Simulation summary

With r2SCAN meta-GGA, we obtain for an O atom (bonded to 1 In, 1 Ga and 1 Zn; 3.69 Å from the defect) at interstitial H (charge -1; as a hydroxyl; nearest metals Ga at 2.5 Å, Ga at 2.6 Å, Zn at 2.6 Å, In at 2.7 Å and Ga at 2.8 Å) in amorphous InGaZnO4 (cooled at 270 K/ps) (remark: such values missed their lab check; a learned potential made the glass; it may ionize in a larger cell; metals trap two of the electrons, and in HSE06 such forms are almost never as stable as charge +1; includes a lasting rearrangement of the glass) a quadrupole coupling C_Q of ¹⁷O of -4.25 MHz and a field-gradient asymmetry η of 0.86. With HSE06 hybrid DFT, we obtain for F on Se's site in free-standing monolayer 1T-ZrSe2 a most stable charge with Fermi level in mid gap of 1 e, a highest stable charge of 1 e and a lowest stable charge of 0.00 e. Calculations on CH3C(CH3)NCCH3 adsorbed on Si-terminated CoSi2(111) with rev-vdW-DF2 (remark: this method missed its lab check) yield a formation energy (against CH4(g), NH3(g) and H2(g)) of 4.17 eV. Calculations on H replacing P in cubic BP (charge state 0, optimized geometry with off-center H, 1E20 defects/cc) with HSE06 (partly with r2SCAN force constants) + T-matrix and Boltzmann transport (remark: the same calculation in r2SCAN missed its lab check; from a small supercell, whose images affect the defect strongly) yield a lattice thermal conductivity at 300 K (free paths limited by boundaries to 20 nm) of 24.8 W/(m K), a lattice thermal conductivity at 300 K (free paths limited by boundaries to 100 nm) of 50.0 W/(m K) and a lattice thermal conductivity at 300 K (free paths limited by boundaries to 1000 nm) of 85.1 W/(m K). Calculations on SiMe3(NEt2) adsorbed on diamond(100)-(2×1), with one H on each dimer atom (molecular adsorption, coverage 0.99 nm⁻²) with r2SCAN+rVV10 yield a deformation energy of the surface of 0.00 eV, a deformation energy of the adsorbate of 0.01 eV, an interaction energy of the deformed adsorbate and surface of -0.56 eV and a nonlocal dispersion term of the adsorption energy of -0.48 eV. Calculations on 2H-WSe2 (space group P63/mmc) with Ta replacing 4.17% of the W atoms (6.7×10²⁰ cm⁻³) (periodically doped bulk layered solid, neutral dopants, cell held at the pristine r2SCAN+rVV10 size and shape, no spin-orbit interaction) with LAK on r2SCAN+rVV10 geometries (remark: the same calculation in HSE06 missed its lab check) yield an optical effective mass (undoped host with as many holes in rigid bands) of 0.829 m_e and a unscreened plasma energy (undoped host with as many holes in rigid bands) of 1.06 eV. With ωB97M-V//ωB97X-D3(BJ), we obtain for the gas-phase ion-pair formation e⁻ + WF5(NCO) → WF5⁺ + NCO⁻ + e⁻ (remark: not checked against measurements) a thermochemical threshold energy at 0 K of 9.25 eV. Calculations on the reaction Si-O + H2 → Si-H + H-O of one molecule with one Si-O bond in amorphous SiO2 (mean over 3 typical bonds) with rev-vdW-DF2 on r2SCAN+rVV10 geometries (remark: the same calculation in r2SCAN+rVV10 missed its lab check on reaction energies; a learned potential made the glass) yield a reaction energy (from the free gas and the empty glass, negative if favourable) of 1.48 eV.